* SiO2 on the polar faces of GaN, Ga atom (bonded to 1 O at 1.89 Å and 3 N at 1.91 to 2.00 Å; bonded to the added O; 1.3 Å into the GaN from the interface at the N face (000-1) of GaN) at an N dangling bond (backed by three Ga) with O in place of the N (charge 0; 1.0 Å into the GaN from the interface at the N face (000-1) of GaN) in a stack: HSE06 ΔSCF (remark: atoms' shifts narrowly missed their lab check; one small model of the interface) change in the same atom's Ga 2p binding energy on introducing the defect 0.24 eV
* amorphous InGaZnO₄ with an amorphous Al₂O₃ overlayer, Ga atom (bonded to 1 H at 1.70 Å and 4 O at 1.88 to 1.95 Å; bonded to the added H; 0.8 Å into the amorphous InGaZnO4 from the interface) at an O vacancy with added 2 H (charge +2; 1.7 Å into the amorphous InGaZnO4 from the interface) in a stack: PBEsol ΔSCF on HSE06 geometries (remark: atoms' shifts narrowly missed their lab check; one small model of the interface) change in the same atom's Ga 2p binding energy on introducing the defect 0.62 eV, Ga 2p initial-state shift referenced to the same atom without the defect 0.88 eV, final-state component of the Ga 2p CLS vs. the same atom in the defect-free cell -0.26 eV
* amorphous In-Ga-Zn oxide (In:Ga:Zn = 1:3:6), Ga atom (with a share of the trapped electrons; neighbours O at 1.87, 1.87 and 1.94 Å; nearest metal Zn at 2.53 Å; 1.7 Å from the defect) at an O vacancy holding one H (charge -1; as H on metal; the missing O was bonded to 1 Ga and 3 Zn; nearest metals Zn at 1.5 Å, Ga at 1.7 Å, Zn at 2.0 Å, Zn at 2.3 Å and Ga at 3.5 Å): LAK ΔSCF on r²SCAN geometries (remark: not checked against measurements; a learned potential made the glass; metals trap two of the electrons, and in HSE06 such forms are almost never as stable as charge +1; without the cell's charged background, about 0.2 eV higher per unit of positive charge) ΔBE(Ga 2p) relative to the Ga mean in the defect-free film -0.60 eV
* GaN/Si₃N₄ heterostructure formed on the polar surfaces of GaN, Ga atom (bonded to 3 N at 1.87 to 1.88 Å and 1 H at 1.93 Å; bonded to the added H; 3.3 Å into the GaN from the interface at the N face (000-1) of GaN) at interstitial H (charge +1; 5.2 Å into the GaN from the interface at the N face (000-1) of GaN) in a stack: r²SCAN ΔSCF on HSE06 geometries (remark: atoms' shifts narrowly missed their lab check; one small model of the interface) change in the same atom's Ga 2p binding energy on introducing the defect 1.30 eV
* gallium nitride, defect pair of an As dopant on a N site and a Li dopant on a Ga site, charge -2, atom: Ga with 3 N at 1.96 Å and 1 As at 2.26 Å, 2.3 Å from the defect: r²SCAN ΔSCF (remark: such values missed their lab check, which had only other elements) Ga 2p core-level shift (CLS) referenced to the ideal bulk crystal -1.03 eV, initial-state component of the gallium 2p XPS chemical shift, referenced to the defect-free host -0.77 eV, final-state term of the Ga 2p CLS (referenced to the defect-free bulk) -0.26 eV
* Al₂O₃ layer on the (110) surface of In₀.₅Ga₀.₅As, Ga atom (bonded to 1 F at 1.92 Å and 3 As at 2.43 to 2.57 Å; bonded to the added F; 1.4 Å into the In0.5Ga0.5As from the interface) at an As dangling bond (backed by two Ga and one In) with added F (charge -2; 1.7 Å into the In0.5Ga0.5As from the interface) in a stack: HSE06 ΔSCF (remark: atoms' shifts narrowly missed their lab check; one small model of the interface; the alloy is an ordered stand-in; the passivant doesn't stay bonded at the defect; the defect has rebonded away from its first site) change in the same atom's Ga 2p binding energy on introducing the defect -1.17 eV
* In-Ga-Zn oxide (amorphous, 2:3:1 metal atomic ratio), Ga atom (neighbours O at 1.78, 1.81 and 1.90 Å; H at 1.67 Å; nearest metal Ga at 3.09 Å; 1.67 Å from the defect) at an O vacancy holding one H (charge +1; as H on metal; the missing O was bonded to 2 In and 1 Ga; nearest metals Ga at 1.9 Å, In at 1.9 Å, In at 2.5 Å, Ga at 2.9 Å and Zn at 3.0 Å): LAK ΔSCF on r²SCAN geometries (remark: not checked against measurements; a learned potential made the glass; without the cell's charged background, about 0.2 eV higher per unit of positive charge) ΔBE(Ga 2p) relative to the Ga mean in the defect-free film 0.49 eV
* amorphous Ga2O3, Ga atom (neighbours O at 1.84, 1.85, 1.90 and 1.92 Å; nearest metal Ga at 2.95 Å; 1.72 Å from the defect) at an O vacancy (charge +2; the missing O was bonded to 3 Ga; nearest metals Ga at 1.7 Å, Ga at 2.1 Å, Ga at 2.8 Å, Ga at 3.1 Å and Ga at 3.6 Å): HSE06 ΔSCF on r²SCAN geometries (remark: not checked against measurements; a learned potential made the glass; includes a lasting rearrangement of the glass; without the cell's charged background, about 0.2 eV higher per unit of positive charge) ΔBE(Ga 2p) relative to the Ga mean in the defect-free film 1.33 eV
* gallium arsenide, defect pair of an As antisite on the Ga site and a B dopant on a Ga site, charge 0, atom: Ga with 4 As at 2.44 to 2.49 Å, 4.0 Å from the defect: PBEsol ΔSCF on r²SCAN geometries (remark: such values missed their lab check, which had only other elements; one k-point can split like atoms by about 0.3 eV) Ga 2p core-level shift (CLS) referenced to the ideal bulk crystal 0.08 eV
* amorphous In-Ga-O with In:Ga = 1:5, Ga atom (with a share of the trapped electrons; neighbours O at 1.85, 1.92 and 1.94 Å; nearest metal Ga at 2.47 Å; 3.11 Å from the defect) at interstitial H (charge -1; as a hydroxyl; nearest metals Ga at 2.6 Å, In at 2.7 Å, Ga at 2.8 Å, Ga at 3.1 Å and Ga at 3.2 Å): r²SCAN ΔSCF (remark: not checked against measurements; a learned potential made the glass; metals trap two of the electrons, and in HSE06 such forms are almost never as stable as charge +1; includes a lasting rearrangement of the glass; without the cell's charged background, about 0.2 eV higher per unit of positive charge) ΔBE(Ga 2p) relative to the Ga mean in the defect-free film -0.42 eV
* amorphous In-Ga-O with In:Ga = 3:1, Ga atom (with a share of the trapped electrons; neighbours O at 1.86, 1.88 and 1.89 Å; nearest metal In at 2.74 Å; 1.31 Å from the defect) at an O vacancy with one H 3.6 Å away (charge -1; as H on metal; the missing O was bonded to 3 In and 1 Ga; the metals nearest to the vacant site are Ga at 1.3 Å, In at 1.7 Å, In at 2.6 Å, In at 2.6 Å and In at 3.7 Å): HSE06 ΔSCF on r²SCAN geometries (remark: not checked against measurements; a learned potential made the glass; metals trap two of the electrons, and in HSE06 such forms are almost never as stable as charge +1; without the cell's charged background, about 0.2 eV higher per unit of positive charge) ΔBE(Ga 2p) relative to the Ga mean in the defect-free film -0.12 eV
* InGaZnO₄ with an amorphous structure, Ga atom (neighbours O at 1.90, 1.90, 1.94 and 2.03 Å; H at 1.66 Å; nearest metal Ga at 2.82 Å; 1.66 Å from the defect) at an O vacancy holding one H (charge -1; as H on metal; the missing O was bonded to 2 Ga and 1 Zn; nearest metals Ga at 1.4 Å, Zn at 1.9 Å, Ga at 2.3 Å, Ga at 3.0 Å and Zn at 3.4 Å): HSE06 ΔSCF on r²SCAN geometries (remark: not checked against measurements; a learned potential made the glass; it may ionize in a larger cell; metals trap two of the electrons, and in HSE06 such forms are almost never as stable as charge +1; without the cell's charged background, about 0.2 eV higher per unit of positive charge) ΔBE(Ga 2p) relative to the Ga mean in the defect-free film -0.23 eV